crystal, case, theory, remark, CN_eff(O), average bond length l_av of O [Å]
"co-substituted orthorhombic HfO₂ (space group Pbcn, No. 60) with cation-site occupancies of 3.12% Al and 3.12% Gd and 1.56% of the O sublattice unoccupied to balance the charge", "unstressed, disorder represented by a single Hf₃₀AlGdO₆₃ quasirandom cell", r2SCAN+rVV10, -, 2.9, 2.075
"vacancy-compensated Y-doped Pca2₁ Hf₀.₅Zr₀.₅O₂, Y on 6.25% of cation sites and vacancies on 1.56% of O sites", "coherent with the (001) plane of the polar phase at -1% biaxial strain, in its own most stable orientation, one SQS supercell (Hf₁₅Zr₁₅Y₂O₆₃)", r2SCAN+rVV10, -, 3.4, 2.132
tetragonal (P42/nmc) Hf₀.₅Zr₀.₅O₂:Ca with Ca at a cation-site fraction of 9.38% and compensating V_O at an O-site fraction of 4.69%, "unstressed, disorder represented by a single Zr₁₅Hf₁₄Ca₃O₆₁ quasirandom cell", r2SCAN+rVV10, "the tetragonal cell is distorted, and is tetragonal only on average; nearer to cubic than to tetragonal", 3.5, 2.152
"ZrO₂:(Al,Ta) in the polar Pca2₁ phase, on 6.25% and 6.25% of cation sites respectively", "(001) layer biaxially strained by -2%, one Zr₂₈Al₂Ta₂O₆₄ quasirandom cell, no configurational averaging", r2SCAN+rVV10, -, 3.3, 2.103
tetragonal (P42/nmc) Hf₀.₂₅Zr₀.₇₅O₂:Sr with Sr at a cation-site fraction of 3.12% and compensating V_O at an O-site fraction of 1.56%, "unstressed, disorder represented by a single Zr₂₄Hf₇SrO₆₃ quasirandom cell", r2SCAN+rVV10, "the tetragonal cell is distorted, and is tetragonal only on average", 3.4, 2.151
polar orthorhombic (space group No. 29) HfO₂ co-substituted with Al (6.25% of cation sites) and Y (6.25% of cation sites) plus compensating O-site vacancies (3.12% of O sites), "unstressed, disorder represented by a single Hf₂₈Al₂Y₂O₆₂ quasirandom cell", r2SCAN+rVV10, the polar phase is strongly distorted, 3.3, 2.111
tetragonal (P42/nmc) Hf₀.₅Zr₀.₅O₂:Gd with Gd at a cation-site fraction of 6.25% and compensating V_O at an O-site fraction of 1.56%, "coherent with the (111) plane of the polar phase at +2% biaxial strain, in its own most stable orientation, one SQS supercell (Hf₁₅Zr₁₅Gd₂O₆₃)", r2SCAN+rVV10, "the tetragonal cell is distorted, and is tetragonal only on average", 3.3, 2.146
"ZrO₂:(La,Ta) in the polar Pca2₁ phase, on 3.12% and 3.12% of cation sites respectively", "unstressed, disorder represented by a single Zr₃₀LaTaO₆₄ quasirandom cell", r2SCAN+rVV10, -, 3.4, 2.144